[HSE06 hybrid DFT] Sc2SnN [Immm] (remark: without LO-TO splitting): ω_max(Γ) = 504 cm^-1
[DFT (PBEsol)] W₃RhAl₄ [Cmmm, orthorhombic]: cell volume per atom = 15 A^3/atom